First-principles data

HLE17 run on Y2Pd4In3 (space group P-3m1) finished: D(E) averaged from about 0.2 eV below to about 0.2 eV above EF = 0.511 states/eV per atom
r2SCAN meta-GGA run on Zr2Ni4ZnAl (space group P-3m1) finished: D(E) averaged from about 0.2 eV below to about 0.2 eV above EF = 0.673 states/eV per atom, polycrystalline shear modulus in the Voigt-Reuss-Hill approximation = 58.79 GPa, Young's modulus E in the Hill approximation = 157.0 GPa, second-order elastic constant C11 = 244.8 GPa, second-order elastic constant C12 = 127.5 GPa, second-order elastic constant C13 = 111.2 GPa